Simulation summary

r2SCAN-D4//ωB97X-D3(BJ) run on electron-induced cleavage of a free RuCl₂(CO)₃ molecule into neutral RuCl₂(CO)₂, the CO⁺ fragment ion and 2 outgoing electrons (remark: not checked against measurements) finished: thermodynamic threshold (T = 0 K) = 15.31 eV
r2SCAN run on wurtzite Al₀.₆₇Sc₀.₃₃N with 33.3% Ga on the cation sublattice, unstressed, disorder represented by a single Sc₁₆Al₁₆Ga₁₆N₄₈ quasirandom cell finished: static k value perpendicular to the c-axis at fixed strain = 10.08, c-axis static dielectric constant, strain-clamped = 12.94
r2SCAN+rVV10 run on SiMe2Cl2 adsorbed on bare Ge(100), with buckled dimers (p(2×2)), coverage 0.78 per nm², intact (remark: this method missed its lab check; at best metastable, as a reacted form is lower in r2SCAN+rVV10) finished: energy of adsorption, negative when adsorption is favorable = -0.55 eV
transition-state theory on CCSD(T)//PBE0-D3(BJ) with Lindemann falloff run on gas-phase reaction Ni(Me-amd)2 → Ni(Me-amd)(CH3) + CH3NCNCH3, Me-amd: N,N'-dimethylacetamidinate (remark: the same calculation in ωB97M-V missed its lab check on main-group rates; the saddle lies below the separated products; the program warned about an electronic state; a ground state's spin is unsure; a bond opens before this saddle, over an unknown barrier; the products need a change of spin) finished: log10 of the upper-bound rate coefficient in s⁻¹ (300 °C, 100 Pa N₂ buffer gas) = -5.4